Computed values

t-ZrO2 (100) slab in vacuum (P42/nmc, 8 cation layers), indexed in a 3.6 × 3.6 × 5.2 Å basis, double-sided replacement of oxygen with NH, 3 per side per 37 Å² cell
functional: r2SCAN on r2SCAN+rVV10 geometries
remark: not checked against measurements; it may have no barrier to the lower form; rough, as the bare film leaves this phase; only metastable
reaction energy ΔE per replacement of O with NH on the pristine film, consuming NH3 and releasing H2O (negative if favourable): 1.171 eV